Simulation summary

TiW in Fd-3m, #227
functional: DFT (PBEsol)
density: 12.27 g/cm³
energy above competing phases: 30 meV/atom
states at Fermi level: 1.54 per eV per atom

LuCuO2 in P63/mmc, #194
functional: DFT (r2SCAN)
density: 7.76 g/cm³
energy above competing phases: 31 meV/atom
cohesive energy: 6.05 eV/atom

SmTaO4 in P2/c, #13
functional: DFT (r2SCAN)
density: 8.52 g/cm³
energy above competing phases: -69 meV/atom
measured: SmTaO4 (C2/c): density = 8.55 g/cm³ (X-ray diffraction)

LiZn3 in P-3m1, #164
functional: DFT (r2SCAN)
density: 5.72 g/cm³
cohesive energy: 1.64 eV/atom
states at Fermi level: 0.19 per eV per atom